Simulation summary

crystal; symmetry; system; method; computed gap at face [eV]
thortveitite-type In2Ge2O7; C2/m; (110) surface, ending in 2 O over In; r2SCAN; 2.48
LiYSiO4; #14; (12-1) surface plane, top layer Li, then O, O, 2 O, 2 O, O, O and LiY2Si2; r2SCAN; 4.99
CdBeTe2; I-42d; (101) surface, ending in half a plane of Te over Cd; r²SCAN+rVV10; 2.20
K2Zn(NH2)4; #2; (100) surface plane, top layer 3 H (out of 4 H), then half a plane of N, N, H (out of 4 H) and Zn; r2SCAN; 2.34